With r2SCAN meta-GGA, we obtain for the HfRu/c-BN (110) interface an interface energy of 3.22 J/m².
Calculations on a Tl (0001)/LaGaO3 (120) stack with r2SCAN+rVV10 with HSE06 band edges yield an electron barrier of 1.93 eV.
With r2SCAN+rVV10, we obtain for tetragonal Cu2ZnGeSe4 (101) with an orthorhombic Mo2C (010) overlayer (remark: this method failed a lab check: work of separation) a work of separation of 2.60 J/m².
With HSE06 hybrid DFT, we obtain for interfacial hydrogen interstitial in the CoSi2(001)/Si0.5Ge0.5(001) contact (impurity sheet density 1.62×10¹⁴ cm⁻²) (remark: a nearly equal site gives another shift; the contact is strongly strained; an idealized interface; the same calculation in r2SCAN failed its lab check) a segregation energy (from the interior of Si0.5Ge0.5) of -1.19 eV, a segregation energy (from the interior of CoSi2) of 0.28 eV and a partition energy (inside CoSi2 less inside Si0.5Ge0.5) of -1.47 eV.
With r2SCAN+rVV10, we obtain for cubic K2PtCl6 (111) with a face-centered cubic Rh (111) overlayer (remark: this method failed a lab check: work of separation) a work of separation of 0.89 J/m².
Calculations on Cd on AlN(0001) with r2SCAN with HSE06 band edges (remark: this method failed its lab check) yield an electron barrier of 2.11 eV and a hole barrier of 3.49 eV.
Calculations on R-3c LaAlO3(10-14) on F-43m GaN(110) with r2SCAN+rVV10 yield a work of separation of 2.29 J/m², a shortest distance across of 1.86 Å and an interface dipole of -1.07 eV.
Calculations on anticotunnite Cs2S (100) with an orthorhombic Rh2O3 (100) overlayer with r2SCAN+rVV10 yield a work of separation of 0.92 J/m², a shortest distance across of 2.62 Å and an interface dipole of 3.15 eV.
With r2SCAN meta-GGA, we obtain for F as an interstitial at the interface of Al0.25Ga0.75N on GaN(0001) (0.95×10¹⁴ per cm²) a segregation energy (from the interior of GaN) of -0.15 eV and a segregation energy (from the interior of Al0.25Ga0.75N) of -0.09 eV.
Calculations on orthorhombic BaMgF4 (010) with a face-centered cubic Au (110) overlayer with r2SCAN+rVV10 (remark: this method failed a lab check: work of separation) yield a work of separation of 0.47 J/m².
Calculations on a Ti (0001) contact to monolayer InSe with r2SCAN+rVV10 (remark: the sheet didn't stay whole) yield a unrelaxed work of separation of 5.050 J/m², a spacing of 1.902 Å, a work function of the contact of 4.602 eV and a change of vacuum level on adding the sheet of 0.554 eV.
With r2SCAN with HSE06 band edges, we obtain for Sc on AlSb(001) (remark: this method failed a lab check: a barrier's change between two contacts on one III–V crystal; this method failed a lab check: a barrier's change between two nitrides or other such compounds on Si or Ge) an electron barrier of 0.55 eV and a hole barrier of 1.02 eV.
Calculations on P2/c InTaO4(11-1) on P21/c ZrO2(11-1) with r2SCAN+rVV10 yield a work of separation of 1.87 J/m², a shortest distance across of 2.03 Å and an interface dipole of 0.25 eV.
With r2SCAN with HSE06 band edges, we obtain for the crystalline Ag3Mo/a-HfO2 interface (remark: a learned potential made the glass; doubtful) a hole barrier of 3.799 eV.
With HSE06 with spin–orbit coupling, we obtain for the Ge0.5625Si0.4375/Ge0.71875Si0.28125 heterojunction, strained to Ge0.5625Si0.4375 (001) an electron barrier from the first layer into the second of 0.106 eV, a hole barrier from the first layer into the second of -0.165 eV, a computed first layer's gap of 0.958 eV and a computed second layer's gap of 0.900 eV.
With r2SCAN with HSE06 band edges, we obtain for Tl3Mg on amorphous HfO2 (remark: a learned potential made the glass; doubtful) a hole barrier of 4.399 eV.